melt-quenched amorphous InGaZnO4 (quench rate 270 K/ps), 96 O atoms, non-defective cell, melt-quench realization 5 by r2SCAN meta-GGA (remark: such values missed their lab check; a learned potential made the glass) -> ¹⁷O C_Q magnitude averaged over all sites 3.56 MHz, mean oxygen-17 quadrupolar coupling magnitude C_Q for the 51 atoms with 3 metal nearest neighbours 4.66 MHz, mean oxygen-17 quadrupolar coupling magnitude C_Q for the 44 atoms with 4 metal nearest neighbours 2.28 MHz